Computed values

GaNi$_2$RhSc$_4$ (R$\bar{3}$m) was studied in DFT-r2SCAN, where its Ga 4s orbital occupancy per atom equals 1.3, its barycentre of the filled part of the Ga 4s band referenced to the Fermi energy equals -6.75 eV, its Ga 4p orbital occupancy per atom equals 2.8 and its barycentre of the filled part of the Ga 4p band referenced to the Fermi energy equals -2.39 eV.